hexagonal F$_{6}$K$_{2}$Th (space group P-62m); SevenNet-0 (machine-learned potential); bulk modulus: 42 GPa